First-principles data

| Compound | Functional | Remark | Result |
|---|---|---|---|
| single Sc atom on unsupported 1H-phase MoSe2 monolayer with one substitutional O at an upper-face Se site | rev-vdW-DF2 on r2SCAN+rVV10 geometries | not checked against measurements; a trap on the path costs more to leave; from below, a trap on the path costs more to leave | barrier to pass through the sheet from where it lands (from above) 2.45 eV; barrier to pass through the sheet from where it lands (from below) 1.10 eV |
| one Ti atom on free-standing pristine monolayer 1H-WSe2, at 2% biaxial tension | rev-vdW-DF2 on r2SCAN+rVV10 geometries | not checked against measurements; a trap on the path costs more to leave; assumes that the spin changes freely | barrier to pass through the sheet from where it lands 0.16 eV |
| single Mg atom on a suspended 1T-PtSe2 monolayer containing a single Pt vacancy | rev-vdW-DF2 on r2SCAN+rVV10 geometries | not checked against measurements; may not be converged; a trap on the path costs more to leave; from below, a trap on the path costs more to leave; leaving the opening costs more | barrier to pass through the sheet from where it lands (from below) 1.01 eV |
| Ca adatom on free-standing 1L 1H-MoTe2 with one V_Mo point defect | r2SCAN+rVV10 | not checked against measurements; a trap on the path costs more to leave; leaving the opening costs more | barrier to pass through the sheet from where it lands 0.69 eV |